crystal & system & method & remark & ionization potential [eV] \\
\hline
InSbTe$_2$Se & sheet, constrained to the BiSbTe$_2$Se lattice & r2SCAN+D3(BJ)-ATM & doubtful & 5.7 \\
GeS & sheet, under an in-plane biaxial strain of +1.5% & HSE06@PBE & - & 5.1 \\
BiAsSe$_2$Te & sheet, under an in-plane biaxial strain of -2% & DFT (LDA) & doubtful & 6.0 \\
MoS$_2$ & sheet, under an in-plane biaxial strain of +4.5% & DFT (PBE) & - & 5.7 \\
Sb$_2$S$_3$ & sheet & DFT (r2SCAN) & - & 5.7 \\
Ge$_2$NCl & sheet & HSE06@PBE & - & 5.0 \\
ZrSSe & sheet, under an in-plane biaxial strain of +1% & DFT (PBE) & doubtful & 5.9 \\
HfSeO & sheet, under an in-plane biaxial strain of +1% & DFT (PBEsol) & doubtful & 3.7 \\
InTe & sheet, constrained to the InSe lattice & DFT (PBE) & - & 5.0 \\
AsSbSeTe$_2$ & sheet & DFT (PBE) & - & 4.9 \\
HfNI & sheet, +2% biaxial strain in its plane & HSEsol & - & 5.9 \\
ordered InTe0.25Se0.25S0.5 & sheet, uniaxial ΔL/L0 = +1% along the in-plane direction orthogonal to a shortest lattice vector & HSE06@PBE & doubtful & 6.3 \\
WSe$_2$ & sheet, under an in-plane biaxial strain of +1% & DFT (PBE) & - & 5.1 \\
WMoS4 & sheet, +0.75% uniaxial strain in its plane, at right angles to a shortest lattice vector & DFT (LDA) & - & 6.0 \\
Sn$_2$ZnO$_3$ & sheet, under an in-plane biaxial strain of +2% & DFT (PBEsol) & - & 5.1 \\
HfZrSe$_4$ & sheet & optB88-vdW & - & 5.8 \\
Bi2Sb2SeS3Te2 & sheet & TPSS & doubtful & 5.8 \\
SnMgO$_2$ & sheet & DFT (PBE) & doubtful & 3.7 \\
CsF & sheet & HSE06@PBE & - & 6.8 \\
MoSSe & sheet & HSE06@PBE & doubtful & 5.4 \\
Bi$_2$Te$_3$ & sheet, under an in-plane biaxial strain of +2.25% & DFT (PBE) & - & 5.5 \\
Ge$_2$MoCrTe$_6$ & sheet, under an in-plane biaxial strain of +2% & DFT (LDA) & - & 5.2 \\
BiPN$_2$F$_2$ & sheet & PBE+D3 & - & 5.3 \\
ZrSnS$_4$ & sheet, ε$_{yy}$ = +2.4%, other strain components zero, y in-plane and ⊥ shortest lattice vector & rev-vdW-DF2 & - & 6.7 \\
GaHO2 & sheet, on the lattice of AuHO2 & PW91 & - & 6.1 \\
CdZnCl$_4$ & sheet, constrained to the MgZnCl$_4$ lattice & DFT (PBE) & - & 7.8 \\
CdI$_2$ & sheet & PBEsol+D3 & - & 6.0 \\
WMoSe$_4$ & sheet, under an in-plane biaxial strain of +3% & HSE06@PBE & - & 5.5 \\
InGaS2 & sheet, +3% uniaxial strain in its plane, at right angles to a shortest lattice vector, other dimensions held & PBE+D3(BJ) & doubtful & 6.1 \\
In$_2$SbAsSe$_3$Te$_3$ & sheet, constrained to the Ga$_2$SbAsSe$_3$Te$_3$ lattice & DFT (PBEsol) & doubtful & 5.3 \\
HfPtS$_2$Se$_2$ & sheet, under an in-plane biaxial strain of +3.2% & DFT (PBEsol) & doubtful & 5.9 \\
GeSb$_2$Se$_2$Te$_2$ & sheet, ε$_{yy}$ = +2%, other strain components zero, y in-plane and ⊥ shortest lattice vector & rVV10 & doubtful & 4.6 \\